Simulation summary

gas-phase reaction YMeCl2 → YCl2 + Me / ωB97M-V//PBE0-D3(BJ) (remark: not checked against measurements) / DH_298 (bond dissociation enthalpy): 289.7 kJ/mol / reaction Gibbs free energy at 298 K and 1 bar: 250 kJ/mol / reaction Gibbs free energy at 500 K and 1 bar: 220 kJ/mol / reaction Gibbs free energy at 700 K and 1 bar: 191 kJ/mol
gas-phase reaction BCl2(NSi2H6) → BCl2 + NSi2H6, NSi2H6: disilylamido / CCSD(T)//PBE0-D3(BJ) (remark: not checked against measurements) / DH_298 (bond dissociation enthalpy): 570.1 kJ/mol
gas-phase reaction W(OH)6 → W(OH)5 + OH / CCSD(T)//PBE0-D3(BJ) (remark: not checked against measurements) / DH_298 (bond dissociation enthalpy): 322.1 kJ/mol
gas-phase reaction YCp3(PH3) → YCp3 + PH3 / ωB97M(2)//PBE0-D3(BJ) (remark: not checked against measurements) / DH_298 (bond dissociation enthalpy): 49.4 kJ/mol
the gas-phase reaction TiCl4(OMe2) → TiCl4 + Me2O / CCSD(T)//PBE0-D3(BJ) (remark: not checked against measurements) / DH_298 (bond dissociation enthalpy): 43.7 kJ/mol
the gas-phase reaction ScCl3(NMe3) → ScCl3 + NMe3 / CCSD(T)//PBE0-D3(BJ) (remark: not checked against measurements) / DH_298 (bond dissociation enthalpy): 192.7 kJ/mol
gas-phase reaction Ti(MeCp)I3 → Ti(MeCp)I2 + I / PBE0-D3(BJ) / DH_298 (bond dissociation enthalpy): 212.1 kJ/mol / reaction entropy change at 298 K, 1 bar: 153 J/(mol K)
the gas-phase reaction Ga(nBu)Cl2 → GaCl2 + nBu / ωB97M-V//PBE0-D3(BJ) (remark: not checked against measurements) / DH_298 (bond dissociation enthalpy): 304.1 kJ/mol / reaction Gibbs free energy at 298 K and 1 bar: 246 kJ/mol / reaction Gibbs free energy at 500 K and 1 bar: 204 kJ/mol / reaction Gibbs free energy at 700 K and 1 bar: 163 kJ/mol
gas-phase reaction ZrCl3(OSiH3) → ZrCl2(OSiH3) + Cl / PBE0-D3(BJ) (remark: not checked against measurements) / DH_298 (bond dissociation enthalpy): 482.1 kJ/mol / reaction entropy change at 298 K, 1 bar: 158 J/(mol K)
the gas-phase reaction Cu(iPr-fmd) → Cu + iPr-fmd, iPr-fmd: N,N'-diisopropylformamidinato / ωB97M-V//PBE0-D3(BJ) (remark: not checked against measurements) / DH_298 (bond dissociation enthalpy): 268.8 kJ/mol / reaction Gibbs free energy at 298 K and 1 bar: 226 kJ/mol / reaction Gibbs free energy at 500 K and 1 bar: 196 kJ/mol / reaction Gibbs free energy at 700 K and 1 bar: 166 kJ/mol
the gas-phase reaction ZnMe(NCO) → ZnMe + NCO / ωB97M-V//PBE0-D3(BJ) (remark: not checked against measurements) / DH_298 (bond dissociation enthalpy): 445.1 kJ/mol / reaction Gibbs free energy at 298 K and 1 bar: 402 kJ/mol / reaction Gibbs free energy at 500 K and 1 bar: 370 kJ/mol / reaction Gibbs free energy at 700 K and 1 bar: 338 kJ/mol
gas-phase reaction Sn(OEt)4 → Sn(OEt)3 + OEt / ωB97M(2)//PBE0-D3(BJ) (remark: not checked against measurements) / DH_298 (bond dissociation enthalpy): 323.0 kJ/mol
gas-phase reaction MoCl2(OH)3 → MoCl(OH)3 + Cl / ωB97M-V//PBE0-D3(BJ) / DH_298 (bond dissociation enthalpy): 251.2 kJ/mol / reaction Gibbs free energy at 298 K and 1 bar: 212 kJ/mol / reaction Gibbs free energy at 500 K and 1 bar: 185 kJ/mol / reaction Gibbs free energy at 700 K and 1 bar: 159 kJ/mol
gas-phase reaction MoCl(NMe2)4 → Mo(NMe2)4 + Cl / PBE0-D3(BJ) (remark: the functionals disagree widely) / DH_298 (bond dissociation enthalpy): 294.2 kJ/mol / reaction entropy change at 298 K, 1 bar: 116 J/(mol K)
gas-phase reaction GeCl(OiPr)3 → Ge(OiPr)3 + Cl / PBE0-D3(BJ) / DH_298 (bond dissociation enthalpy): 406.6 kJ/mol / reaction entropy change at 298 K, 1 bar: 152 J/(mol K)
the gas-phase reaction TiF3(OH) → TiF3 + OH / PBE0-D3(BJ) (remark: not checked against measurements) / DH_298 (bond dissociation enthalpy): 433.9 kJ/mol / reaction entropy change at 298 K, 1 bar: 139 J/(mol K)